{"formula": "interstitial O near the monoclinic HfO₂(001)/amorphous SiO₂ interface", "case": "host a-SiO₂, depth from interface 2: 0.1 Å, bonded neighbors: 2 Si at q = 0, 2 Si at q = -2", "xc": "HSE06", "remark": "one site in one model; shallow levels aren't counted; includes a wider rearrangement of the stack; the defect moves or rebonds away from this site; its depth differs with its charge", "equilibrium defect charge state for EF at the monoclinic HfO₂ VBM [e]": 0.00, "equilibrium charge state q for EF at the monoclinic HfO₂ CBM [e]": -2}